{"compound": "orthorhombic Sc₄AlN₅", "space_group": "Immm, no. 71", "method": "LDA", "ΔHf [eV/atom]": -2.12}
{"compound": "tetragonal TmBi₂O₄I", "space_group": "P4/mmm, no. 123", "method": "r²SCAN", "magnetization M [Bohr magnetons per atom]": 0.25}
{"compound": "Sn2Se3", "space_group": "R-3m", "method": "rVV10", "ΔHf [eV/atom]": -0.37}
{"compound": "VIr", "space_group": "Pmma", "system": "on the lattice of CrIr", "method": "HSE06", "lowest ω_opt(Γ) (< 0 if imaginary) [1/cm]": 88.24}
{"compound": "trigonal KNaAu₂Te₂", "space_group": "P3̄m1, no. 164", "method": "LDA", "remark": "doubtful: it includes the strain energy of another functional's geometry", "ΔHf [eV/atom]": -0.52}
{"compound": "ZrHfSe4", "space_group": "P2/m", "method": "rVV10", "volume per atom [Å3/atom]": 25.9}
{"compound": "cubic PdAuIn₂", "space_group": "Fm3̄m, no. 225", "system": "at the lattice parameters of PdNiIn₂", "method": "HSE06", "calculated band gap [eV]": 0.00}
{"compound": "cubic TaPtAl", "space_group": "F4̄3m, no. 216", "method": "LDA", "lowest ω_opt(Γ) (< 0 if imaginary) [1/cm]": 185.1}
{"compound": "RuIrNiAl3", "space_group": "P3m1", "method": "PET-OMat-S (machine-learned potential)", "G_VRH [GPa]": 89.39, "Young's modulus (Voigt–Reuss–Hill average) [GPa]": 232.3, "elastic modulus C11 [GPa]": 330.7, "elastic modulus C12 [GPa]": 132.4, "elastic modulus C13 [GPa]": 113.9, "elastic modulus C33 [GPa]": 354.3}
{"compound": "CdHg2Zn2Se5", "space_group": "I-4m2", "system": "+2% biaxial strain in the (001) plane", "method": "HSE06", "calculated min. direct gap [eV]": 0.969}
{"compound": "rhombohedral InB₃P₄", "space_group": "R3m, no. 160", "system": "under 10 GPa", "method": "HSE12", "volume per atom [Å3/atom]": 13.2}
{"compound": "trigonal LaMnSbO₆", "space_group": "P312, no. 149", "method": "r2SCAN+rVV10", "magnetization M [Bohr magnetons per atom]": 0.33}
{"compound": "trigonal In₂GaN₃", "space_group": "P3m1, no. 156", "method": "r2SCAN-L", "volume per atom [Å3/atom]": 14.4}
{"compound": "tetragonal CsLiWO₄", "space_group": "I4̄, no. 82", "method": "LDA", "calculated band gap [eV]": 4.53}
{"compound": "SiSe2F5", "space_group": "C2/m", "system": "+1.5% shear strain between [100] and [010]", "method": "r2SCAN+D3(BJ)", "average nearest-neighbor distance [angstrom]": 1.841, "shortest Se–neighbor distance in the first coordination shell [angstrom]": 2.345, "distance from selenium to the furthest atom in its first coordination sphere [angstrom]": 2.717}
{"compound": "orthorhombic CuSn₂", "space_group": "Pnnm, no. 58", "method": "PBEsol", "ΔHf [eV/atom]": 0.03}
{"compound": "tetragonal Ca₃PbS₄", "space_group": "P4/mmm, no. 123", "method": "LDA", "lowest ω_opt(Γ) (< 0 if imaginary) [1/cm]": 54.21}
{"compound": "cubic RuCoAl₂", "space_group": "Fm3̄m, no. 225", "method": "PBEsol", "EPC constant λ": 0.169, "electron mean free path λ (300 K) [nm]": 20.99}
{"compound": "tetragonal SrRhGe₃", "space_group": "I4mm, no. 107", "method": "r2SCAN+SOC", "volume per atom [Å3/atom]": 20.1}
{"compound": "rhombohedral MgHgZn₂S₄", "space_group": "R3m, no. 160", "method": "PBEsol", "remark": "doubtful", "static relative permittivity": 10.4}
{"compound": "trirutile MgBi₂O₆", "system": "-1% (001) biaxial strain", "method": "r²SCAN", "energy relative to the unstrained structure [meV/atom]": 1.811, "direction-averaged in-plane stress σip (positive for tension) [GPa]": -2.297}
{"compound": "cubic CsNa₂As", "space_group": "Fm3̄m, no. 225", "method": "r²SCAN", "effective mass of electrons [m₀]": 0.13}
{"compound": "tetragonal Li₂InAlSe₄", "space_group": "I4̄, no. 82", "method": "LDA", "volume per atom [Å3/atom]": 23.5}
{"compound": "rhombohedral MgHg₂ZnTe₄", "space_group": "R3m, no. 160", "method": "PET-OMAD-S (machine-learned potential)", "ΔHf [eV/atom]": -0.36}